TiPd2Ir (space group Fm-3m, No. 225) | PET-OMAD-S (machine-learned potential) | formation energy: -0.24 eV/atom
Ga3P2As (space group Cc, No. 9), under biaxial strain of -1% in the (001) plane | DFT-PBEsol (remark: doubtful) | electron effective mass: 0.25 m_e
AuCuSb (space group P4/nmm, No. 129) | DFT-PBEsol | lattice constant a: 4.210 Å | lattice constant c: 6.251 Å | density: 11.46 g/cm³ | mean distance to the nearest neighbour: 2.614 Å
Hf3Co4Pb4 (space group Immm) | DFT-PBE | largest spin moment on one atom: 0.000 μB
defect chalcopyrite CdGa2Se4 (space group I-4), +3% biaxial strain in the (001) plane | DFT (LDA) | theoretical smallest direct gap: 1.161 eV [experiment: unstrained CdGa2Se4 (I-4): smallest direct gap = 2.5 eV (photoconductivity)]
TiS2 (space group P-3m1), -1.2% uniaxial strain along [1-100] | DFT (LDA) (remark: without LO-TO splitting) | highest zone-center phonon: 398 cm-1
PbGeO2S2 (space group Cmmm, No. 65) | PBE+D3 | density of states within about 0.2 eV of the Fermi level: 0.539 states/eV per atom
Cs2SiCl2F4 (space group I4/mmm, No. 139), under biaxial strain of -1% in the (110) plane | vdW-DF-C09 | volume: 20.1 Å³/atom